GaScNa$_2$Se$_4$ (P2/m) / HSE / formation energy per atom -1.3 eV per atom
ThMnGeO$_6$ (P312) / r²SCAN / formation energy per atom -2.7 eV per atom